DD-PBE0 on HSE06 geometries gives Pd on Hf's site in monoclinic HfO2 (P21/c) (charge -3, spin 1/2, about C1 symmetry) a total spin population on the Hf atoms of 0.02 electrons, a total spin population on the O atoms of 0.21 electrons and a total spin population on the Pd atoms of 0.76 electrons.